Computed values

| Crystal | Space group | System | Theory | Remark | Result |
|---|---|---|---|---|---|
| clean TiN(100) | - | bis(ethylcyclopentadienyl)ruthenium adsorbed on a full inhibitor layer of CF3COOH (bound by CF3COOH → C2O2F3* + ½ H2; 5.6 per nm²), less one molecule per cell,, 1.78 nm² surface unit cell | transition-state theory on rev-vdW-DF2//r2SCAN+rVV10 | not checked against measurements; with estimated vibrations | lg(k<sub>des</sub>/s⁻¹), molecular desorption, T = 150 °C 12.6 |
| cluster of 5 Au atoms on Cu(111) | - | lowest-energy geometry found, no chemical reaction with the support | RPBE | the same calculation in r2SCAN+rVV10 missed its lab check; a larger cell may hold a lower, longer shape | cluster binding energy per atom vs. separated adatoms on the surface (positive = bound) 0.00 eV; energy cost of splitting off one atom as an isolated adatom 0.00 eV; per-atom energy with the bulk metal as zero 0.00 eV; per-atom atomization energy of the supported cluster, to free atoms and the bare surface 2.46 eV; reaction energy for dissociation into adsorbed fragments of 3 and 2 atoms -0.01 eV |
| β-silicon nitride | P6<sub>3</sub>/m | H–Ge defect pair (H<sub>i</sub>–Ge<sub>Si</sub>), charge +1, atom: Ge with 4 N at 1.79 to 1.92 Å, part of the defect | PBEsol ΔSCF on r2SCAN geometries | such values missed their lab check | Ge 2p BE shift referenced to the germanium-on-silicon defect with charge 0 0.86 eV |
| reaction MoCl5* + H* → MoCl4* + HCl* on Si-terminated tetragonal MoSi2(112) precovered with 7.3 H per nm² | - | 1.24 nm² surface supercell | rev-vdW-DF2 | the surface itself rearranges; the layer rearranges into a higher form than its reference, and a lower one may exist; the barrier may be too low, as DFT didn't follow the whole path; DFT didn't follow the whole path | Mo-Cl separation at the saddle point for the dissociating bond 3.30 Å; d(Cl–H) at the transition state for the incipient bond 1.32 Å; magnitude of the imaginary frequency at the transition state in the rigid-slab approximation 57 cm^-1; transition-state net Bader charge of the adsorbate -1.42 e; ZPE correction to the forward barrier -0.03 eV |
| bare Rh(111) | - | surface Rh atom (bonded to H and 9 Rh; level with the adsorbate-free surface's top heavy atom; one of 4 alike) beside reacted H2Se (split into Se (on Rh) and 2 × H (on Rh)), coverage 1.01 per nm² | r2SCAN on r2SCAN+rVV10 geometries | other products may be lower | ground-state QTAIM charge of Rh 0.00 e; net Bader charge of the core-ionized rhodium atom, core-hole charge included -0.12 e |
| wurtzite AlN with 8.33% Zn and 8.33% Si on the cation sublattice | - | (0001) film under 0% biaxial strain, one quasirandom Al<sub>40</sub>Zn<sub>4</sub>Si<sub>4</sub>N<sub>48</sub> supercell, lowest of the unconstrained polarization-reversal paths found, 48 f.u. reversed | GGA-PBEsol | not checked against measurements | energy barrier to polarisation reversal, ΔE<sub>b</sub> 87.4 meV per formula unit |
| RuH(PF<sub>3</sub>)<sub>4</sub>* → Ru(PF<sub>3</sub>)<sub>4</sub>* + H* on Ru(0001) | - | - | harmonic transition-state theory on RPBE//rev-vdW-DF2 | the barrier may be too low, as DFT didn't follow the whole path | base-10 logarithm of the per-site reverse rate constant in s⁻¹ at 300 °C and unit coverages 5.3 |
| KNbO<sub>3</sub> with the perovskite structure | - | monodomain P4mm phase under -2% (001) epitaxial strain, pseudocubic axes chosen so that a ≤ b, 0 K, lattice vectors fixed | r2SCAN+rVV10 with PBEsol's Born charges and ε∞ | this method missed its lab check; the cell is polar, so this may be a frozen ferroelectric's response | out-of-plane dielectric constant between fields of ±1 MV/cm 14.4; through-thickness polarization induced by a 1 MV/cm field (polarity with the weaker response) 1.19 μC/cm2; energy-storage density W at 1 MV/cm normal to the film in the stiffer sense 0.59 J/cm³ |